Simulation summary

According to r2SCAN+rVV10, Ge3S2Se (Cmcm) has a volume of 21 Å^3/atom.
According to vdW-DF3-opt1, SrMgSn3 (I-4m2) has a volume of 29 Å^3/atom.
According to PBEsol, ordered AuGaTe₁.₅Se₀.₅ (C2) (-2.4% biaxial strain in the (001) plane) has a volume of 27 Å^3/atom.
According to PET-OMat-S (machine-learned potential), AlGa₄LuP₆ (P3m1) has a volume of 22 Å^3/atom.